First-principles data

Rb₃Sm₂AcTe₆ [C2/m]
functional: r2SCAN+rVV10
distance between the nearest samarium and tellurium atoms: 3.17 Å
distance between the nearest actinium and tellurium atoms: 3.31 Å
distance between the nearest rubidium and tellurium atoms: 3.57 Å